| crystal | symmetry | theory | result |
|---|---|---|---|
| tetragonal RhFeTi₆ | No. 139 | r²SCAN | principal component of the electric field gradient at the iron site -2.42 ×10²¹ V/m²; Fe quadrupolar asymmetry parameter ηQ 0.00; principal component of the electric field gradient at the rhodium site -1.05 ×10²¹ V/m²; Rh quadrupolar asymmetry parameter ηQ 0.00 |
| Rb2NbI4Cl2 | C2/m | r²SCAN+rVV10 | principal component of the electric field gradient at the chlorine site 5.80 ×10²¹ V/m²; Cl quadrupolar asymmetry parameter ηQ 0.24; Cl quadrupolar coupling constant CQ (absolute value) 11.5 MHz; highest ν_NQR(Cl) 5.78 MHz |
| rhombohedral AuRhRu₂La₆ | No. 146 | r²SCAN | principal component of the electric field gradient at the rhodium site -6.00 ×10²¹ V/m²; Rh quadrupolar asymmetry parameter ηQ 0.00 |
| Gd6FeCl10 | P-1 | r²SCAN+rVV10 | principal component of the electric field gradient at the iron site -11.0 ×10²¹ V/m²; Fe quadrupolar asymmetry parameter ηQ 0.14 |
| orthorhombic Ti₃CTe | No. 63 | r²SCAN | principal component of the electric field gradient at the carbon site -0.38 ×10²¹ V/m²; C quadrupolar asymmetry parameter ηQ 0.07; principal component of the electric field gradient at the tellurium site -10.6 ×10²¹ V/m²; Te quadrupolar asymmetry parameter ηQ 0.37 |
| orthorhombic RhCo₂YB₂ | No. 65 | r²SCAN | principal component of the electric field gradient at the rhodium site -7.28 ×10²¹ V/m²; Rh quadrupolar asymmetry parameter ηQ 0.56; principal component of the electric field gradient at the boron site -0.28 ×10²¹ V/m²; B quadrupolar asymmetry parameter ηQ 0.40; B quadrupolar coupling constant CQ (absolute value) 0.278 MHz; highest ν_NQR(B) 0.143 MHz |
| tetragonal BiPd₂Y₅ | No. 140 | r²SCAN | principal component of the electric field gradient at the palladium site 5.86 ×10²¹ V/m²; Pd quadrupolar asymmetry parameter ηQ 0.60; Pd quadrupolar coupling constant CQ (absolute value) 93.6 MHz; highest ν_NQR(Pd) 26.4 MHz; principal component of the electric field gradient at the bismuth site 2.80 ×10²¹ V/m²; Bi quadrupolar asymmetry parameter ηQ 0.00 |
| hexagonal ZnNiU | No. 189 | r²SCAN | principal component of the electric field gradient at the zinc site 2.59 ×10²¹ V/m²; Zn quadrupolar asymmetry parameter ηQ 0.76; Zn quadrupolar coupling constant CQ (absolute value) 7.63 MHz; highest ν_NQR(Zn) 2.10 MHz |